Task: estimate the transition-state theory on optB88-vdW//r2SCAN+rVV10 (no better than guessing on published processes) result for the initial uptake of tricarbonyl(2,3-dimethylbutadiene)ruthenium after the inhibitor butanethiol (100 Pa; a layer with a one-molecule gap in each cell wherever it stays) on clean TiN(100) vs. amorphous Si3N4 (4.3 NH2/nm², 4.3 NH/nm²) (precursor partial pressure 10 Pa) (remark: r2SCAN+rVV10 missed its lab check on sticking probabilities; first steps on ideal surfaces, not a film's selectivity; one patch of a glass that a learned potential made; the limits are for a further step that takes 1 s or no time; the slab has a lower form; this approach missed its lab check on selectivity; uptake on TiN(100) is rough).
Answer: lower limit of log10 of the uptake rate on TiN(100) over that on Si3N4 at 150 °C -19.0, lower limit of log10 of the uptake rate on TiN(100) over that on Si3N4 at 250 °C -16.0, upper limit of lg(R_TiN(100)/R_Si3N4) at T = 150 °C -17.9 and upper limit of lg(R_TiN(100)/R_Si3N4) at T = 250 °C -15.0